formula; symmetry; theory; remark; result
MgTlBiCl6; P312; rVV10+SOC; doubtful: it relaxed to a cell whose proportions differ from the given one's by over 8%; "harmonic mean of the directional hole effective masses 2.171 m₀; G_H 6.64 GPa; VRH-averaged elastic modulus E 18.04 GPa; C11 41.08 GPa; C12 26.99 GPa"
ScKTe₂; R3m; PBEsol; -; harmonic mean of the directional hole effective masses 0.301 m₀
Sr2As2O2Te2Se; C2/m; PBEsol; -; "harmonic mean of the directional hole effective masses 0.259 m₀; G_H 26.02 GPa; VRH-averaged elastic modulus E 64.66 GPa; max. Γ phonon freq. (computed cell) 626.3 cm^-1; VRH Poisson's ratio 0.243; polycrystalline longitudinal sound velocity 3.731 km/s"
PbCdSe₂; P4/nmm; r²SCAN; -; harmonic mean of the directional hole effective masses 0.291 m₀
Mg2HfTiO6; R3; HISS; -; "harmonic mean of the directional hole effective masses 4.512 m₀; G_H 106.8 GPa; VRH-averaged elastic modulus E 270.4 GPa; max. Γ phonon freq. (computed cell) 808.2 cm^-1; E_mix (ref. MgTiO₃ and MgHfO₃, both R3c) 14.62 meV atom⁻¹; VRH Poisson's ratio 0.267"
CAl4Cl6O; R3m; rVV10; doubtful; harmonic mean of the directional hole effective masses 1.581 m₀
ordered Hf₀.₂Zr₀.₈S₀.₆Se₁.₄; P3m1; r2SCAN+D3(BJ); -; harmonic mean of the directional hole effective masses 0.300 m₀
Ca₃Sc₄O₉; R3̄; r²SCAN; -; harmonic mean of the directional hole effective masses 1.184 m₀
CsScSe₂; R3m; r²SCAN; doubtful; harmonic mean of the directional hole effective masses 0.483 m₀
LiTiRhGe; F4̄3m; MS1; doubtful; harmonic mean of the directional hole effective masses 0.957 m₀
CsMgBeF5; P1; r²SCAN; doubtful; harmonic mean of the directional hole effective masses 5.923 m₀
K4PtP2S8; P-1; PBEsol; doubtful; harmonic mean of the directional hole effective masses 2.796 m₀